Simulation summary

Task: estimate the HSE06 hybrid DFT result for a configurationally random alloy of Zn₀.₁₁₄Cd₀.₈₈₆Te (space group F4̄3m).
Answer: theoretical Eg 1.63 eV

Q: What does r2SCAN+rVV10 give for VPS₄ (space group C2/m)?
A: The theoretical Eg is 0.18 eV.